Crystal, Functional, Remark, Mass density [g/cm3], Young's modulus [GPa], Average number of nearest neighbors per cation, Mean bond distance [angstrom], Formation energy [eV/atom]
ZrHfOx glass (Zr:Hf = 61:39), r2SCAN+rVV10, a learned potential made the glass, 7.032, 142, 6.54, 2.123, -3.68